Computed values

boundary diffusion of Co in hcp Ru along the (11-21)[1-100] symmetric tilt boundary by r²SCAN (remark: this method missed its lab check) -> solute segregation energy from the preferred site in bulk ruthenium (negative for binding) -0.39 eV